1. Pd8AuGe2 (C2/m), +3% biaxial strain in the (001) plane, other dimensions held: r2SCAN meta-GGA ⟨dNN⟩ 2.508 Å, shortest Ge nearest-neighbour distance 2.434 Å, longest center-to-vertex distance in the Ge coordination polyhedron 2.751 Å
2. D03 Fe₃Al: r2SCAN meta-GGA (remark: doubtful) average volume per atom 12.1 Å³/atom